Simulation summary

1. ZrO2 (Pca21), Li on Zr's site, with the pure elements as reservoirs: HSE06 (remark: a hybrid suits this metal reservoir poorly; not checked against measurements) formation energy for E_F in the middle of the band gap 6.89 eV, equilibrium charge state for a mid-gap Fermi level -3 e, defect formation energy at the valence band maximum (q = +1) 9.46 eV, defect formation energy at the valence band maximum (q = 0) 10.51 eV, defect formation energy at the valence band maximum (q = -1) 11.72 eV, defect formation energy at the valence band maximum (q = -3) 15.18 eV
2. rhombohedral NbLiO₃ (R3c), Naᵢ center, with the pure elements as reservoirs: r²SCAN with HSE06 band edges (remark: a lower state may be missing; the guest may have taken a host atom's site; not checked against measurements) formation energy for E_F in the middle of the band gap -1.71 eV, equilibrium charge state for a mid-gap Fermi level 1 e
3. zinc-blende CdS (F-43m), Ag(Cd) center, with the pure elements as reservoirs: rev-vdW-DF2 with HSE06 band edges (remark: not checked against measurements) formation energy for E_F in the middle of the band gap 1.93 eV, equilibrium charge state for a mid-gap Fermi level -1 e
4. zinc-blende GeSi, Hf(Ge) center, with the pure elements as reservoirs: HSE06 (remark: a hybrid suits this metal reservoir poorly; not checked against measurements) formation energy for E_F in the middle of the band gap 2.61 eV, equilibrium charge state for a mid-gap Fermi level 0.00 e, defect formation energy at the valence band maximum (q = 0) 2.61 eV